non-crystalline InGaZnO₄, O atom (bonded to 1 In and 2 Ga; 2.52 Å from the defect) at an O vacancy holding one H (charge -1; as H on metal; the missing O was bonded to 3 In and 1 Ga; nearest metals Ga at 2.0 Å, Ga at 2.2 Å, In at 2.3 Å, In at 2.3 Å and In at 2.9 Å) by DFT (r2SCAN) (remark: not checked against measurements; a learned potential made the glass; metals trap two of the electrons, and in HSE06 such forms are almost never as stable as charge +1; includes a lasting rearrangement of the glass; without the cell's charged background, about 0.2 eV higher per unit of positive charge; with the core hole its sign may differ) → O 1s XPS binding energy shift (initial-state approximation) referenced to the mean of all O sites in the defect-free film 0.01 eV, initial-state O 1s core-level binding energy shift relative to the same atom in the defect-free structure 0.00 eV